MgZnSe2 in Pna21 by r2SCAN => E$_{form}$ -1.15 eV atom⁻¹
Ca$_2$LaYAg$_2$Te$_6$ in No. 12 by MACE-MPA-0 (machine-learned potential) => E$_{form}$ -1.21 eV atom⁻¹
titanium ditelluride in No. 186, atomically thin sheet, 1 monolayer by PET-OMat-S (machine-learned potential) (remark: doubtful: it includes the strain energy of another functional's geometry) => E$_{form}$ -0.71 eV atom⁻¹
ZrNbSi in No. 62 by PBEsol => E$_{form}$ -0.81 eV atom⁻¹
CoAuSn$_6$ in No. 148 by r2SCAN => E$_{form}$ 0.11 eV atom⁻¹
HfTiSi$_2$O$_8$ in No. 44 by LDA (remark: doubtful: it includes the strain energy of another functional's geometry) => E$_{form}$ -3.27 eV atom⁻¹
HfMo2O8 in P-3m1, sheet, 1 layer by LAK (remark: doubtful: it includes the strain energy of another functional's geometry) => E$_{form}$ -2.65 eV atom⁻¹
Sr$_3$MgIn in No. 63 by PET-OMAD-S (machine-learned potential) => E$_{form}$ -0.22 eV atom⁻¹
TiPtO$_4$ in No. 109 by PBEsol => E$_{form}$ -1.83 eV atom⁻¹
Hf$_3$TiS$_5$Se$_3$ in No. 8 by LDA (remark: doubtful: it includes the strain energy of another functional's geometry) => E$_{form}$ -1.45 eV atom⁻¹
Sr3CaIr2Au2In8 in Cm by HSE06 => E$_{form}$ -0.54 eV atom⁻¹
SrSi7P10 in P1 by PBEsol => E$_{form}$ -0.29 eV atom⁻¹